Formula & Space group & Case & Method & Remark & Result \\
\hline
NdB3O6 & C2/c & interstitial O & r²SCAN with HSE06 band edges & further charges may be stable & full width at half maximum of the emission band at 300 K for electron capture at charge -1 0.95 eV \\
triclinic ordered Sb$_2$Se$_{2.625}$S$_{0.375}$ (001) surface & P$\bar{1}$ & terminated by 4 Se over 4 Sb, from the bulk band edges & HSE06 & - & E$_{vac}$ − E$_{CBM}$ 4.0 eV \\
hexagonal La$_3$BeAlS$_7$ & P6$_3$ & lanthanum-site praseodymium & r²SCAN with HSE06 band edges & 4f levels left out & (+/0) level relative to the valence band maximum 0.01 eV; (+/0) level's depth below the conduction band minimum 3.00 eV \\
orthorhombic PuSi (001) surface & Pnma & terminated by PuSi over PuSi & r2SCAN & - & displacement of surface plutonium atoms away from the middle of the slab -0.03 Å; displacement of surface silicon atoms away from the middle of the slab -0.10 Å \\